Simulation summary

indium zinc oxide (amorphous, 1 In per 5 Zn), In atom (neighbours O at 2.13, 2.13, 2.15, 2.19 and 2.20 Å; nearest metal Zn at 2.96 Å; 5.37 Å from the defect) at an O vacancy with one H 2.0 Å away (charge 0; as H on metal; the missing O was bonded to 4 Zn; the metals nearest to the vacant site are Zn at 1.9 Å, Zn at 1.9 Å, Zn at 2.3 Å, Zn at 2.4 Å and Zn at 3.4 Å) / LAK on r2SCAN geometries (remark: a learned potential made the glass; it may ionize in a larger cell; this form is never the stable one in HSE06) / s-channel spin population in the atom's projector augmented-wave sphere: 0.002 electrons / atomic p spin population (PAW sphere): 0.001 electrons / d contribution to the atomic spin moment inside the PAW sphere: 0.000 electrons
gallium zinc oxide (amorphous, 2 Ga per 1 Zn), Zn atom (neighbours O at 2.01, 2.01, 2.01 and 2.01 Å; nearest metal Zn at 2.72 Å; 6.38 Å from the defect) at an O vacancy holding one H (charge 0; as H on metal; the missing O was bonded to 2 Ga and 1 Zn; nearest metals Ga at 1.8 Å, Ga at 1.9 Å, Zn at 3.3 Å, Ga at 3.3 Å and Ga at 3.3 Å) / r2SCAN meta-GGA (remark: a learned potential made the glass; the structure isn't a minimum in HSE06; it may ionize in a larger cell; this form is never the stable one in HSE06) / s-channel spin population in the atom's projector augmented-wave sphere: 0.006 electrons / atomic p spin population (PAW sphere): 0.002 electrons / d contribution to the atomic spin moment inside the PAW sphere: 0.000 electrons
amorphous multicomponent oxide with In, Ga and Zn cations in a mole ratio of 4:2:3, H atom (neighbours Ga at 1.69 Å (which has 4 O), In at 1.91 Å (3 O); nearest O at 2.60 and 2.64 Å) at an O vacancy holding one H (charge 0; as H on metal; the missing O was bonded to 2 In and 1 Zn; nearest metals Zn at 1.9 Å, In at 1.9 Å, In at 2.9 Å, In at 2.9 Å and Ga at 3.2 Å) / LAK on r2SCAN geometries (remark: a learned potential made the glass; this form is never the stable one in HSE06) / s-channel spin population in the atom's projector augmented-wave sphere: 0.035 electrons
amorphous multicomponent oxide with In, Ga and Zn cations in a mole ratio of 1:2:1, Ga atom (neighbours O at 1.84, 1.85 and 1.87 Å; nearest metal Zn at 2.69 Å; 1.87 Å from the defect) with the most spin in its sphere at an O vacancy holding one H (charge 0; as H on metal; the missing O was bonded to 2 Ga and 1 Zn; nearest metals Zn at 1.7 Å, Ga at 1.9 Å, Ga at 1.9 Å, Ga at 3.1 Å and Zn at 3.3 Å) / HSE06 on r2SCAN geometries (remark: a learned potential made the glass; it may ionize in a larger cell; this form is never the stable one in HSE06) / s-channel spin population in the atom's projector augmented-wave sphere: 0.114 electrons / atomic p spin population (PAW sphere): 0.096 electrons / d contribution to the atomic spin moment inside the PAW sphere: 0.010 electrons
indium gallium oxide (amorphous, 1 In per 2 Ga), O atom (neighbours Ga at 1.86 Å (which has 3 O), Ga at 1.86 Å (5 O), In at 2.17 Å (5 O); 2.96 Å from the defect) at an O vacancy with one H 2.5 Å away (charge 0; as H on metal; the missing O was bonded to 1 In and 3 Ga; the metals nearest to the vacant site are Ga at 1.8 Å, Ga at 2.0 Å, Ga at 2.3 Å, In at 2.6 Å and Ga at 3.2 Å) / HSE06 on r2SCAN geometries (remark: a learned potential made the glass; this form is never the stable one in HSE06) / s-channel spin population in the atom's projector augmented-wave sphere: 0.005 electrons / atomic p spin population (PAW sphere): 0.033 electrons
amorphous In-Ga-Zn oxide (In:Ga:Zn = 2:3:1), H atom (neighbours Ga at 1.53 Å (which has 3 O); nearest O at 2.33 and 2.36 Å) at an O vacancy holding one H (charge 0; as H on metal; the missing O was bonded to 2 In and 2 Ga; nearest metals Ga at 2.0 Å, In at 2.1 Å, Ga at 2.2 Å, In at 2.2 Å and Zn at 3.4 Å) / LAK on r2SCAN geometries (remark: a learned potential made the glass; it may ionize in a larger cell; this form is never the stable one in HSE06) / s-channel spin population in the atom's projector augmented-wave sphere: 0.016 electrons
low-density amorphous InGaZnO₄ (4.75 g/cm³), O atom (neighbours Ga at 1.85 Å (which has 4 O), Ga at 1.86 Å (4 O), Zn at 1.95 Å (3 O); 4.87 Å from the defect) at an O vacancy holding one H (charge 0; as H on metal; the missing O was bonded to 1 In and 3 Zn; nearest metals Zn at 1.8 Å, Zn at 1.9 Å, In at 2.1 Å, Zn at 2.3 Å and Zn at 3.4 Å) / HSE06 on r2SCAN geometries (remark: a learned potential made the glass; this form is never the stable one in HSE06) / s-channel spin population in the atom's projector augmented-wave sphere: 0.008 electrons / atomic p spin population (PAW sphere): 0.044 electrons
amorphous In-Ga-Zn oxide (In:Ga:Zn = 1:1:2), O atom (neighbours Ga at 1.89 Å (which has 4 O), Zn at 2.00 Å (4 O), In at 2.10 Å (5 O), Ga at 2.20 Å (3 O); 3.98 Å from the defect) at an O vacancy holding one H (charge 0; as H on metal; the missing O was bonded to 1 In, 1 Ga and 1 Zn; nearest metals In at 2.0 Å, Zn at 2.2 Å, Ga at 2.4 Å, Zn at 3.1 Å and Zn at 3.2 Å) / r2SCAN meta-GGA (remark: a learned potential made the glass; it may ionize in a larger cell; this form is never the stable one in HSE06) / s-channel spin population in the atom's projector augmented-wave sphere: 0.007 electrons / atomic p spin population (PAW sphere): 0.031 electrons